Simulation summary

Ba2SiSe4 (P21/m) | r²SCAN+rVV10 | formation energy -1.72 eV per atom
Ta2FeF12 (P-1, no. 2) | r²SCAN+U+rVV10 | formation energy -3.31 eV per atom
SrOHBr (C2/m, no. 12) | r²SCAN | formation energy -2.20 eV per atom
GaAlTe2 (P-6m2) | r²SCAN+rVV10 | formation energy -0.43 eV per atom
WLaBa2O6 (C2/m, no. 12) | r²SCAN+U | formation energy -3.06 eV per atom
RbNdTe2 (R-3m) | r²SCAN+rVV10 | formation energy -1.67 eV per atom
Sn3Sr4O10 (I4/mmm, no. 139) | r²SCAN | formation energy -2.53 eV per atom
Nowotny–Juza ZnLiP | r²SCAN | formation energy -0.66 eV per atom